{"formula": "Cd2 O7 V2", "sg": "P-1", "xc": "HSE06", "calculated band gap [eV]": 4.16}
{"formula": "Li2HfN2", "sg": "P-3m1", "xc": "HSE06", "calculated band gap [eV]": 2.93}